DFT (PBEsol) predicts that ZrO₂ (polar orthorhombic Pca2₁) doped with Y on 6.25% of the cation sublattice and charge-balanced by vacancies on 1.56% of O sites (0% biaxially strained (111) film, disorder represented by a single Zr₃₀Y₂O₆₃ SQS, concerted polarization flip via Pbcm as the oxygens pass between cations from one side of their plane to the other) (remark: not checked against measurements) has a polarisation switching barrier of 137.4 meV per formula unit, an energy difference between the reversed and initial states at fixed dopant positions of 2.4 meV per formula unit and a ½ΔP on switching, c-axis component of 66.4 μC/cm2.